LDA gives lithium-intercalated graphite (LiC$_{6}$) (remark: doubtful: it includes the strain energy of another functional's geometry) a ΔE$_{f}$ of -0.05 eV per atom.
PBEsol predicts that MgIn$_{2}$CuAl$_{3}$Ge$_{2}$ (space group #38) has a ΔE$_{f}$ of -0.03 eV per atom.
r2SCAN+SOC predicts that TaPt (space group #51) has a ΔE$_{f}$ of -0.66 eV per atom.
r²SCAN predicts that Cd5Hg7S10Se2 (space group Pm) (remark: doubtful) has a ΔE$_{f}$ of -0.44 eV per atom.
PBEsol gives Rb2TlTb3S6 (space group C2/m) a ΔE$_{f}$ of -1.76 eV per atom.
HSE06 gives BaCaPb$_{4}$ (space group #62) a ΔE$_{f}$ of -0.43 eV per atom.
SevenNet-l3i5 (machine-learned potential) gives CsTaAs$_{2}$O$_{8}$ (space group #12) a ΔE$_{f}$ of -1.84 eV per atom.
MACE-MPA-0 (machine-learned potential) predicts that Hf$_{5}$ZrO$_{2}$ (space group #5) has a ΔE$_{f}$ of -1.44 eV per atom.
BEEF-vdW gives CuHg2GaS4 (space group I-4) a ΔE$_{f}$ of -0.35 eV per atom.
LDA predicts that Hg$_{4}$Zn$_{3}$Cd$_{3}$S$_{6}$Te$_{4}$ (space group #8) (remark: doubtful: it includes the strain energy of another functional's geometry) has a ΔE$_{f}$ of -0.38 eV per atom.
mBEEF gives BeZn$_{2}$TeSe$_{2}$ (space group #8) (remark: doubtful: it includes the strain energy of another functional's geometry) a ΔE$_{f}$ of -0.64 eV per atom.
HSE06 predicts that LaPd$_{3}$RhHg (space group #160) (remark: doubtful: it includes the strain energy of another functional's geometry) has a ΔE$_{f}$ of -0.68 eV per atom.